Simulation summary

polar orthorhombic (Pca21) ZrO2 with Si on 3.12% of the cation sites and uncompensated vacancies on 1.56% of the O sites (stress-free, one quasi-random Zr31SiO63 cell) was studied in r2SCAN meta-GGA (remark: not checked against measurements), where its lattice constant a equals 5.286 Å, its b lattice parameter equals 5.058 Å and its c-axis length equals 5.068 Å.

Within r2SCAN+rVV10, layered hexagonal (held flat) AlN with In on 16.7% of the cation sites (clamped to the wurtzite phase's (0001) plane at -3% biaxial strain, one quasi-random Al40In8N48 cell) (remark: not checked against measurements) is found to have a lattice constant a of 3.077 Å and a c-axis length of 5.451 Å.

polar orthorhombic (Pca21) HfO2 with C on 3.12% of the cation sites (stress-free, one quasi-random Hf31CO64 cell) was studied in HSE06 hybrid DFT (remark: not checked against measurements), where its lattice constant a equals 5.246 Å, its b lattice parameter equals 5.041 Å and its c-axis length equals 5.064 Å.

the perovskite phase of BaSnO3 (stress-free, space group Pm-3m, pseudocubic axes a ≤ b ≤ c) was studied in r2SCAN+rVV10, where its a equals 4.121 Å, its b-axis lattice constant equals 4.121 Å, its cell length c equals 4.121 Å and its volume per f.u. equals 69.98 Å³.

Pca2₁ HfO2 with 3.12% Mg on cation sites, compensated by vacancies on 1.56% of O sites ((001) epitaxial film, -3% biaxial strain, alloy modeled by one Hf31MgO63 SQS) was studied in r2SCAN+rVV10 (remark: not checked against measurements), where its lattice constant a equals 5.066 Å, its b lattice parameter equals 4.865 Å and its c-axis length equals 5.158 Å.

Ca-Hf co-doped wurtzite Al0.75Sc0.25N with 8.33% Ca and 8.33% Hf on the cation sites (fully relaxed Al28Sc12Hf4Ca4N48 supercell, one special quasi-random structure) was studied in DFT-LDA (remark: not checked against measurements), where its lattice constant a equals 3.318 Å and its c-axis length equals 4.926 Å.

Within r2SCAN meta-GGA, Yb-doped wurtzite AlN with Yb on 33.3% of cation sites (fully relaxed Al32Yb16N48 supercell, one special quasi-random structure) (remark: not checked against measurements) is found to have a lattice constant a of 3.327 Å and a c-axis length of 5.136 Å.

the 180° domain wall on (010) in polar orthorhombic (Pca21) Zr0.821Ti0.179O2 (Pbca-type wall with reversal of the tetragonal pattern, polar layer facing polar layer, one random supercell of 168 sites) was studied in r2SCAN+rVV10, where its a-axis lattice parameter (single domain) equals 5.276 Å, its lattice constant b (of a single domain) equals 5.003 Å and its single-domain lattice constant c equals 5.040 Å.

D019 MoRh3 (P63/mmc) was studied in r2SCAN meta-GGA, where its a equals 5.4617 Å and its unit cell dimension c equals 4.3365 Å. Measurements on it find a = 5.456, c = 4.35 Å (ε, MgCd3 type).

Ca/Si co-substituted AlN in the layered hexagonal phase, kept flat, with cation-site fractions of 25% and 25%, respectively (fully relaxed Al24Ca12Si12N48 supercell, one special quasi-random structure) was studied in DFT (PBEsol) (remark: not checked against measurements), where its lattice constant a equals 3.428 Å and its c-axis length equals 4.378 Å.

Within r2SCAN meta-GGA, La2C3 (I-43d) is found to have an a of 8.836 Å. In the lab, La2C3 (I-43d) shows a = 8.803 Å (powder, prepared from LaC1.52 feed, XRD Rietveld refinement).

vacancy-compensated Si-doped GaN in the layered hexagonal phase, kept flat, with 6.25% Si and 2.08% vacancies per cation site (fully relaxed Ga44Si3N48 supercell, one special quasi-random structure) was studied in r2SCAN+rVV10 (remark: not checked against measurements), where its lattice constant a equals 3.276 Å and its c-axis length equals 4.712 Å.

1T-PdTe2 was studied in RPBE (remark: without dispersion, so weakly bound layers or chains may lie too far apart), where its a equals 4.137 Å and its unit cell dimension c equals 5.313 Å. As measured, it has a = 4.037, c = 5.132 Å (merenskyite).

Within DFT (PBEsol), rutile TiO2 with 4 Ga for Ti and 4 Sb for Ti in 8 formula units (lowest arrangement found, stress-free, space group P-421m, the ideal rutile cell's axes a ≤ b) (remark: not checked against measurements) is found to have an a of 4.623 Å, a b-axis lattice constant of 4.623 Å, a cell length c of 3.061 Å and a volume per f.u. of 32.72 Å³.

Within r2SCAN meta-GGA, the fcc-Cu0.833Zn0.167 random alloy is found to have a lattice constant a of 3.610 Å, an average Cu-Cu bond length of 2.548 Å, a ⟨r_Cu-Zn⟩, mean bond length of 2.558 Å and an average Zn-Zn bond length of 2.619 Å.

Within HSE06 hybrid DFT, Pca2₁ Hf0.5Zr0.5O2 with 6.25% Er on cation sites, compensated by vacancies on 1.56% of O sites (fully relaxed Hf15Zr15Er2O63 supercell, one special quasi-random structure) (remark: not checked against measurements) is found to have a lattice constant a of 5.268 Å, a b lattice parameter of 5.061 Å and a c-axis length of 5.099 Å.